1. the reaction Ni(iPr-amd)2* → Ni(CH3CH(CH3)NC(CH3)NC(CH3)CH3)(iPr-amd)* + H* on Al/Ni-terminated NiAl(110) precovered with 3.0 C2H5 per nm², 1.64 nm² cell, iPr-amd: N,N'-diisopropylacetamidinate: rev-vdW-DF2 (remark: this method missed its lab check on clean surfaces' barriers) barrier height from the adsorbed reactant to the transition state 1.15 eV, transition-state energy relative to the gas-phase reactant -0.21 eV
2. reaction Al(iPr-amd)I2* → AlI2* + iPr-amd* on Al/Cu-terminated θ-CuAl2(101), iPr-amd: N,N'-diisopropylacetamidinate: r2SCAN+rVV10//rev-vdW-DF2 (remark: the same calculation in rev-vdW-DF2 missed its lab check) barrier height from the adsorbed reactant to the transition state 0.43 eV, transition-state energy relative to the gas-phase reactant -1.08 eV
3. fragmentation of surface-bound Al(CH3CH(CH2)CH3)Cl2 into AlCl2 and CH3CH(CH2)CH3 adsorbates on the aluminum-terminated (10-11) facet of Ni2Al3: rev-vdW-DF2 (remark: this method missed its lab check) barrier height from the adsorbed reactant to the transition state 1.02 eV, transition-state energy relative to the gas-phase reactant -1.48 eV
4. elementary step CH3CH(CH3)OH* → CH3CH(CH2)OH* + H* on F-covered Rh(111) with 9.9 preadsorbed F atoms per nm², cell cross-section 1.01 nm^2: r2SCAN+rVV10//rev-vdW-DF2 (remark: the same calculation in rev-vdW-DF2 missed its lab check on clean surfaces' barriers; the slab's lower magnetic state isn't used) barrier height from the adsorbed reactant to the transition state 0.78 eV, coverage-induced shift of the transition-state energy from its clean-surface value, both relative to the gas phase -0.69 eV
5. the reaction Ru(PF3)5* → Ru(PF3)4* + PF3* on Ru(0001) precovered with 1.9 PF3 per nm², 1.59 nm² cell: r2SCAN+rVV10//rev-vdW-DF2 (remark: the same calculation in rev-vdW-DF2 missed its lab check on clean surfaces' barriers; the saddle is mainly another motion than the bond's breaking; further bonds break past the saddle) barrier height from the adsorbed reactant to the transition state 0.04 eV
6. dissociation of adsorbed MoF6 into adsorbed MoF5 and F on F-precovered Mo(321) (10.8 F atoms per nm²), cell cross-section 1.11 nm^2: RPBE//rev-vdW-DF2 (remark: it may split as it lands; the reactant is unbound in this method, so this means little) barrier height from the adsorbed reactant to the transition state 0.10 eV
7. splitting of adsorbed cod into adsorbed cyclo[CH2CH2CHCHCH2CHCHCH] and adsorbed H on Ir(100), cod: 1,5-cyclooctadiene: r2SCAN+rVV10//rev-vdW-DF2 (remark: the same calculation in rev-vdW-DF2 missed its lab check) barrier height from the adsorbed reactant to the transition state 0.33 eV, transition-state energy relative to the gas-phase reactant -2.97 eV
8. the reaction CH3NC(CH3)NCH* → CH2NC(CH3)NCH* + H* on Al/Ru-terminated RuAl(110): r2SCAN+rVV10//rev-vdW-DF2 (remark: the same calculation in rev-vdW-DF2 missed its lab check; the slab's lower magnetic state isn't used) barrier height from the adsorbed reactant to the transition state 0.66 eV
9. reaction Co(acac)2* → Co(CH3C(O)CHC(CH2)O)(acac)* + H* on Co/Si-terminated CoSi(100) precovered with 3.8 I per nm², 1.56 nm² cell, acac: acetylacetonate: r2SCAN+rVV10//rev-vdW-DF2 (remark: the same calculation in rev-vdW-DF2 missed its lab check on clean surfaces' barriers; the energy of spin polarization is rev-vdW-DF2's; a pose with a barely broken bond is lower; an adsorbed state may be short-lived; the barrier may be too high, as the path starts above the reactants' lowest state; the search may have missed a lower arrangement of the layer; the slab's lower magnetic state isn't used; may be bound too weakly, as this method favours another spin) barrier height from the adsorbed reactant to the transition state 1.19 eV
10. surface reaction SiH2N(CH3)2(a) → N(CH3)2(a) + SiH2(a) on NiSi(010) terminated by both Ni and Si atoms (cell with b < a < c): RPBE//rev-vdW-DF2 barrier height from the adsorbed reactant to the transition state 0.19 eV
11. SiF3* → SiF2* + F* on Si-terminated HfSi(210) (b < c < a): optB88-vdW//rev-vdW-DF2 (remark: the same calculation in rev-vdW-DF2 missed its lab check) barrier height from the adsorbed reactant to the transition state 0.26 eV
12. the reaction Si2Cl6* → SiCl2SiCl3* + Cl* on Si-terminated ZrSi2(021) (axes c < a < b): optB88-vdW//rev-vdW-DF2 (remark: the same calculation in rev-vdW-DF2 missed its lab check; an adsorbed state has a lower form, perhaps behind a barrier; DFT didn't follow the whole path) barrier height from the adsorbed reactant to the transition state 0.26 eV
13. the reaction AlCl2I* → AlCl2* + I* on Al/Cu-terminated η2-CuAl(001) (axes b < c < a): r2SCAN+rVV10//rev-vdW-DF2 (remark: the same calculation in rev-vdW-DF2 missed its lab check) barrier height from the adsorbed reactant to the transition state 0.46 eV, transition-state energy relative to the gas-phase reactant -1.96 eV
14. CH3Cl* dissociation to CH3* + Cl* at the (111) surface of copper: optB88-vdW//rev-vdW-DF2 (remark: the same calculation in rev-vdW-DF2 missed its lab check) barrier height from the adsorbed reactant to the transition state 0.78 eV, transition-state energy relative to the gas-phase reactant 0.41 eV
15. dissociation of adsorbed Ta(CH3)3(NH2)Cl2 to adsorbed Ta(CH3)3Cl2 and NH2 on N-terminated ε-TaN(10-11): RPBE//rev-vdW-DF2 (remark: a bond is so stretched that an adsorbate may be little more than its pieces; a pose with a barely broken bond is lower; the barrier may be too low, as DFT didn't follow the whole path) barrier height from the adsorbed reactant to the transition state 0.04 eV
16. reaction Ni(CH3NC(CH3)NCH2)(Me-amd)* → Ni(Me-amd)* + CH3NC(CH3)NCH2* on Ni(111), Me-amd: N,N'-dimethylacetamidinate: r2SCAN+rVV10//rev-vdW-DF2 (remark: the same calculation in rev-vdW-DF2 missed its lab check; the barrier may be too low, as DFT didn't follow the whole path; DFT didn't follow the whole path) barrier height from the adsorbed reactant to the transition state 0.76 eV
17. the reaction SiI3CH3* → CH3* + SiI3* on Si-terminated hexagonal MoSi2(10-11): r2SCAN+rVV10//rev-vdW-DF2 (remark: the same calculation in rev-vdW-DF2 missed its lab check) barrier height from the adsorbed reactant to the transition state 1.78 eV, transition-state energy relative to the gas-phase reactant 1.06 eV
18. the reaction NiCp(NO)* → Ni(Cp)* + NO* on Ni-terminated δ-Ni2Si(100) (axes b < a < c) precovered with 3.8 Cl per nm², 1.05 nm² cell: RPBE//rev-vdW-DF2 (remark: the layer rearranges into a higher form than its reference, and a lower one may exist; an adsorbate's ring lies on the surface, and has nearly left its metal) barrier height from the adsorbed reactant to the transition state 0.44 eV
19. reaction SiH3Cl* → SiH3* + Cl* on Ru/Si-terminated CsCl-type RuSi(110) with 2.1 trimethylenemethane (tmm) per nm² preadsorbed, 0.97 nm² cell, tmm: trimethylenemethane: RPBE//rev-vdW-DF2 (remark: it may split as it lands; the barrier may be too high, as the path starts above the reactants' lowest state; the path may rise further; only an estimate, as no saddle converged) barrier height from the adsorbed reactant to the transition state 0.78 eV
20. the reaction H2* → 2 H* on Al/Ir-terminated IrAl(110) precovered with 8.8 CH3 per nm², 1.02 nm² cell: r2SCAN+rVV10//rev-vdW-DF2 (remark: the same calculation in rev-vdW-DF2 missed its lab check on clean surfaces' barriers; the barrier may be too low, as DFT didn't follow the whole path) barrier height from the adsorbed reactant to the transition state 1.27 eV, activation barrier for the back reaction starting from separately adsorbed products 2.32 eV, transition-state energy relative to the gas-phase reactant 1.22 eV
21. ScBr3_ad → ScBr2_ad + Br_ad on the (010) facet of ScSi terminated by both Sc and Si (axis lengths c < a < b): rev-vdW-DF2 (remark: this method missed its lab check) barrier height from the adsorbed reactant to the transition state 0.70 eV, transition-state energy relative to the gas-phase reactant -3.35 eV
22. the reaction SiH2I2* → SiH2I* + I* on Si-terminated C54-TiSi2(111) precovered with 3.7 N(CH3)2 per nm², 1.36 nm² cell: optB88-vdW//rev-vdW-DF2 (remark: the same calculation in rev-vdW-DF2 missed its lab check on clean surfaces' barriers; it may split as it lands; the layer rearranges into a higher form than its reference, and a lower one may exist) barrier height from the adsorbed reactant to the transition state 0.66 eV
23. Si3H8* → SiH3SiHSiH3* + H* on Br-precovered, Si-terminated Mo3Si(110) (7.4 Br/nm²), cell cross-section 1.35 nm^2: rev-vdW-DF2 (remark: this method missed its lab check on clean surfaces' barriers; it may split as it lands; the saddle has no imaginary mode on a rigid slab) barrier height from the adsorbed reactant to the transition state 0.97 eV
24. the reaction ZrI2* → ZrI* + I* on Al-terminated D023-ZrAl3(110): rev-vdW-DF2 (remark: this method missed its lab check) barrier height from the adsorbed reactant to the transition state 0.61 eV